DFT results

| Formula | Space group | Theory | m_e* [mₑ] |
|---|---|---|---|
| C10H12IN5O3 | P2_1 | r²SCAN+rVV10 | 19.00 |
| AcTaS4 | I41/amd | r²SCAN+rVV10 | 0.71 |
| Cs4Mo5O15(P2O7) | C2221 | r2SCAN meta-GGA | 13.00 |
| ZrAgRbSeS2 | P2_1/m | r²SCAN+rVV10 | 0.93 |
| CsZn2UCl8 | R-3 | r²SCAN+U | 2.40 |
| SiTe2 | Ibam | r²SCAN+rVV10 | 0.39 |
| HfBaS3 | R-3 | r²SCAN+rVV10 | 1.10 |
| La2B4O9 | P-1 | r2SCAN meta-GGA | 22.00 |